First-principles data

Q: What does r2SCAN give for Ag5In2Mg2 (Amm2)?
A: The mean Bader basin volume (Mg) is 6.7 Å³, the mean Bader basin volume (Ag) is 22.1 Å³ and the mean Bader basin volume (In) is 22.5 Å³.

Q: What does r2SCAN give for pyrochlore Ir2La2O7?
A: The states at the Fermi level per eV per atom of its element (La 5d) is 0.050, the states at the Fermi level per eV per atom of its element (La 4f) is 0.015, the states at the Fermi level per eV per atom of its element (Ir 5d) is 1.26 and the states at the Fermi level per eV per atom of its element (O 2p) is 0.21.

Q: What does r2SCAN give for Na3O8PtSc3 (R-3m)?
A: The nearest neighbours (Pt–O) is 2.06 Å, the nearest neighbours (Sc–O) is 2.11 Å and the nearest neighbours (Na–O) is 2.41 Å.

Task: estimate the r2SCAN result for RhRuV (P3m1).
Answer: interband ε2 (3 eV) 34 and interband ε2 (5 eV) 9.1

Task: estimate the r²SCAN+rVV10 result for LiPRa (Pnma).
Answer: distance to the next valence band 0.00 eV

Q: What does r²SCAN + spin-orbit coupling give for C9H6BrNO2 (P21/c)?
A: The r2SCAN gap with the coupling is 3.17 eV.

Task: estimate the r2SCAN result for BO2Rb (R-3c).
Answer: hole mass (in the ab plane) 6.8 m_e and hole mass (along c) 27 m_e

Q: What does r2SCAN give for CaNpO6Sc (P-31c)?
A: The electron density of states mass is 28 m_e, the effective density of conduction states at 300 K is 3.7e+21 per cm³, the distance to the next conduction band is 0.00 eV, the hole mass is 3.6 m_e, the hole density of states mass is 3.6 m_e and the effective density of valence states at 300 K is 1.7e+20 per cm³.

Task: estimate the r2SCAN result for MoO9Ra3Y2 (P-3m1).
Answer: hole mass (in the ab plane) 2.5 m_e and hole mass (along c) 14 m_e

Q: What does r2SCAN give for Br2CEu2N2 (C2/m)?
A: The energy above hull is 0.0 meV/atom, the cohesive energy is 5.03 eV/atom and the density is 5.35 g/cm³.

Q: What does r²SCAN + spin-orbit coupling give for BaZn2(SeO3)2Cl2 (R-3m)?
A: The r2SCAN gap with the coupling is 4.72 eV.

Q: What does HSE06 give for AcAlLi2O4 (I-42m)?
A: The computed least direct gap is 5.94 eV, the computed band gap with spin-orbit coupling is 5.63 eV and the computed least direct gap with spin-orbit coupling is 5.63 eV.